{"formula": "TaZn3", "sg": "Pm-3m, No. 221", "xc": "DFT-r2SCAN", "volume per atom [Å³ per atom]": 15}
{"formula": "spinel Co2O4V", "xc": "PBEsol, harmonic", "minimum PBEsol ω_opt at Γ (< 0 if imaginary) [cm-1]": 122, "highest Γ-point phonon frequency without LO-TO splitting (PBEsol) [cm-1]": 674, "min ω_ph(q) over cell-doubling q (PBEsol, < 0 if imaginary) [cm-1]": 55, "PBEsol minimum phonon frequency ω_min (negative if imaginary, otherwise set to 0) [cm-1]": 0, "PBEsol highest phonon frequency ω_max [cm-1]": 705, "mean vibrational frequency calculated with the PBEsol functional [cm-1]": 320}